Computed values

amorphous SiO2 film surface with an areal OH density of 4.1/nm², tricarbonyl(trimethylenemethane)ruthenium adsorbed on a full inhibitor layer of (3-aminopropyl)triethoxysilane (bound by APTES + H* → SiC7H18NO2* + C2H6O; 1.4 per nm²), 1.45 nm² periodic slab, gas held at 10 Pa; transition-state theory on HSE06-D3(BJ)//r2SCAN+rVV10 (remark: not checked against measurements; one patch of a glass that a learned potential made; the slab has a lower form; with estimated vibrations); log10 θ_eq of the intact molecule at 250 °C, neglecting reactions: -8.3